Crystal & Symmetry & Case & Theory & Remark & Result \\
\hline
Cl-covered GaN(10-10) at a coverage of 8.1 Cl atoms/nm², starting from the clean surface & - & 0.99 nm² cell & HSE06//r2SCAN+rVV10 & a rebuilt layer, which a real surface needn't reach & change in vacuum level on surface modification, aligned to the potential in the slab interior 2.23 eV \\
Se vacancy with added NH near the interface of amorphous HfO2 on monolayer WSe2 & - & 1.6 Å into the monolayer WSe2 from interface 1 & HSE06+D3(BJ) & one site in one model & net spin polarization N↑ − N↓ in charge state -1 1 μB; largest Hirshfeld-projected spin on any one atom, an Hf atom, charge state -1 0.20 μB \\
amorphous Ga-Zn-O with Ga:Zn = 2:1 & - & Ga atom (bonded to 4 O; 3.61 Å from the defect) at interstitial H (charge +1; as a hydroxyl; nearest metals Ga at 2.3 Å, Zn at 2.6 Å, Zn at 2.6 Å, Ga at 3.1 Å and Zn at 3.1 Å) & LAK on r2SCAN geometries & such values missed their lab check; a learned potential made the glass & ⁷¹Ga quadrupolar coupling constant C_Q 21.3 MHz \\
AlH(CH$_{3}$)$_{2}$(ads) on θ-CuAl$_{2}$(001) (Al-term., 6.8 I/nm² preadsorbed) & - & 1.46 nm² cell & RPBE//rev-vdW-DF2 & the same calculation in rev-vdW-DF2 missed its lab check on clean surfaces; the surface itself rearranges; an adsorbed state may be short-lived & adsorption energy, with more negative values meaning stronger binding -0.02 eV \\
Y$_{3}$Al$_{5}$O$_{12}$ garnet & - & Ir atom occupying an Y lattice site & HSE06 & - & ZPL position for electron capture by a center of charge +1 3.49 eV; relaxation energy for electron capture in charge state +1 1.53 eV; mean phonon energy ħω for electron capture at q = +1 70 meV; classical energy barrier to non-radiative electron capture by the defect in charge state +1 0.62 eV; peak photon energy emitted if electron capture by the +1 charge state is radiative 1.95 eV; photoluminescence linewidth at 300 K for recombination of a conduction-band electron with the defect in charge state +1 0.83 eV \\
interstitial H in the Si$_{3}$N$_{4}$/Si(111) interface region & - & 5.8 Å into the Si from interface 1, bonded to 2 Si at charge +1, bonded to 1 Si at charge -1 & HSE06 & one site in one model; this method missed its lab check; includes rebonding & mass-weighted distortion ΔQ (+1/-1) 4.7 amu^½ Å \\
amorphous In-Ga-O with In:Ga = 1:5 & - & O atom (of a hydroxyl; neighbours Ga at 1.84 Å (which has 4 O), In at 2.15 Å (6 O); H at 0.987 Å; 0.99 Å from the defect) at interstitial H (charge +1; as a hydroxyl; nearest metals Ga at 2.2 Å, Ga at 2.5 Å, In at 2.6 Å, Ga at 2.8 Å and Ga at 3.0 Å), 1 eV broadening, energy scale calibrated to ZnO's measured peak & r2SCAN with a full core hole & not checked against measurements; a learned potential made the glass & O K-edge XANES peak height (absolute cross section, peak 1 of 3) 1.02 Mb; O K-edge absorption cross section at the 2nd of 3 peaks 1.48 Mb; O K-edge XANES intensity at the top of peak 3 of 3 (as a cross section) 0.39 Mb \\
gaseous TaCl5(C2H4) & - & name: pentachloro(ethylene)tantalum & G0W0@ωB97X-D3(BJ)//ωB97X-D3(BJ) & not checked against measurements & E$_{B}$ of occupied level 7 (numbered from the HOMO, degenerate levels grouped) 14.2 eV; E$_{B}$ of occupied level 8 (numbered from the HOMO, degenerate levels grouped) 14.8 eV; E$_{B}$ of occupied level 9 (numbered from the HOMO, degenerate levels grouped) 15.9 eV; E$_{B}$ of occupied level 10 (numbered from the HOMO, degenerate levels grouped) 17.4 eV; E$_{B}$ of occupied level 11 (numbered from the HOMO, degenerate levels grouped) 20.6 eV; E$_{B}$ of occupied level 12 (numbered from the HOMO, degenerate levels grouped) 24.6 eV \\
an extra Ru atom in amorphous Y2Si2O7 & - & charge +3, Fermi level at mid-gap, mean over cells' lowest sites & r2SCAN+rVV10 on r2SCAN geometries & not checked against measurements; a learned potential made the glass & formation energy with μ_Ru set to the energy of an isolated Ru atom -2.93 eV \\
amorphous oxide with a metal composition of In:Ga:Zn = 2:1:3 & - & In atom (with a share of the trapped electrons; neighbours O at 2.10, 2.15, 2.22 and 2.37 Å; nearest metal Zn at 2.77 Å; 1.71 Å from the defect) at an O vacancy (charge 0; the missing O was bonded to 2 In, 1 Ga and 1 Zn; nearest metals In at 1.7 Å, Zn at 1.9 Å, Ga at 2.1 Å, In at 2.7 Å and Zn at 3.7 Å) & LAK ΔSCF on r2SCAN geometries & not checked against measurements; a learned potential made the glass & E$_{B}$(In 3d) − ⟨E$_{B}$(In 3d, defect-free film)⟩ -0.43 eV \\
polar orthorhombic (Pca21) ZrO2 with Er on 6.25% of the cation sites and compensating vacancies on 1.56% of the O sites & - & (001) film at +2% biaxial strain, one quasi-random Zr30Er2O63 cell, uniform polarization reversal with the polar and spacer layers swapping roles & PBEsol & not checked against measurements & energy difference between the reversed and initial states at fixed dopant positions 9.1 meV per formula unit; ferroelectric polarization P$_{s}$ along c, half of the total reversal 2P_s 41.7 μC/cm2 \\
Mg_2 supported on hydroxylated α-Al$_{2}$O$_{3}$ (0001) with 15.3 bridging OH/nm² & - & unreacted with the surface & rev-vdW-DF2 & the same calculation in r2SCAN+rVV10 missed its lab check; the flat form isn't level & E(heaped or upright) − E(flat-lying) 0.05 eV \\
wurtzite ZnO with Zr on 2.08% of the cation sites and compensating vacancies on 2.08% of the cation sites & - & stress-free, one quasi-random Zn46ZrO48 cell, uniform polarization reversal through the layered hexagonal structure & r2SCAN+rVV10 & not checked against measurements & polarization switching barrier 83.3 meV per formula unit; energy difference between the reversed and initial states at fixed dopant positions 3.2 meV per formula unit; ferroelectric polarization P$_{s}$ along c, half of the total reversal 2P_s 79.5 μC/cm2 \\
alpha-quartz germanium(IV) oxide & #152 & vacant Ge site adjacent to a H interstitial defect, charge 0, spin 1/2, about C1 symmetry, nucleus: O with 1 Ge at 1.78 Å, with the most spin & DD-PBE0 on HSE06 geometries & - & ¹⁷O isotropic hyperfine coupling constant -45.0 MHz; A$_{dip}$(¹⁷O) (A∥ = A$_{iso}$ + 2A_dip) -139 MHz; C$_{Q}$(¹⁷O) -15.0 MHz; spin density integrated over the atom's Voronoi cell 0.970 electrons \\
interstitial H near the interface of amorphous HfO2 on monolayer WS2 & - & 0.4 Å into the monolayer WS2 from interface 1, bonded to 1 O at charge +1, bonded to 1 Hf at charge -1 & HSE06+D3(BJ) & one site in one model; a metastable level; its depth differs with its charge; this method missed its lab check; includes rebonding & Franck–Condon level for the 0 → -1 charge change, measured up from the VBM of monolayer WS$_{2}$ 1.99 eV; E$_{rel}$ (q: 0 → -1, after the vertical transition) 1.35 eV; mass-weighted distortion ΔQ (0/-1) 9.4 amu^½ Å \\
N(CH3)2 adsorbed on Si-terminated tetragonal MoSi2(112) precovered with 1.2 N(CH3)2 per nm² & - & 1.65 nm² cell & rev-vdW-DF2 & - & net Bader charge of the adsorbate -0.74 e; ΔΦ (after minus before adsorption) -0.15 eV; highest unscaled harmonic adsorbate frequency ω$_{max}$ 3002 cm⁻¹ \\